hexagonal zirconium tribromide in P6_3/mcm, +0.8% biaxial strain parallel to (11-20)
functional: r2SCAN+D3(BJ)
strain normal to the (11-20) plane: -0.344 %

CaCu5-type LaCo5, +1.2% biaxial strain parallel to (11-20)
functional: GGA-PBEsol
strain normal to the (11-20) plane: -1.592 %

trigonal Cu5Zn in P-3m1, -2.4% biaxial strain parallel to (11-20)
functional: GGA-PBEsol
strain normal to the (11-20) plane: 2.697 %

hexagonal Fe7Ge4 in P-6m2, -0.5% biaxial strain parallel to (11-20)
functional: GGA-PBE
strain normal to the (11-20) plane: 0.419 %

wurtzite indium(III) nitride, -2.25% biaxial strain parallel to (11-20)
functional: GGA-PBEsol
strain normal to the (11-20) plane: 2.219 %

trigonal Ba3SrTa2O9 in P-3m1, +2% biaxial strain parallel to (11-20)
functional: GGA-PBEsol
strain normal to the (11-20) plane: -1.306 %

hcp copper in P6_3/mmc, +2.4% biaxial strain parallel to (11-20)
functional: GGA-PBEsol
strain normal to the (11-20) plane: -2.172 %

trigonal GaAl5N6 in P31m, +1% biaxial strain parallel to (11-20)
functional: GGA-PBE
strain normal to the (11-20) plane: -0.586 %

rhombohedral ordered YSc0.5In0.5N2 in R3m, -1.2% biaxial strain parallel to (11-20)
functional: GGA-PBEsol
strain normal to the (11-20) plane: 0.738 %

rhombohedral ordered Sn0.2Si0.8C in R3m, +1.2% biaxial strain parallel to (11-20)
functional: GGA-PBEsol
strain normal to the (11-20) plane: -0.429 %

Ti2Pt2GeSi in R3m, +1% biaxial strain in the (11-20) plane
functional: GGA-PBEsol
strain normal to the (11-20) plane: -0.870 %

trigonal ordered Ge0.625Sn0.375 in P3m1, -1% biaxial strain parallel to (11-20)
functional: GGA-PBE
strain normal to the (11-20) plane: 0.596 %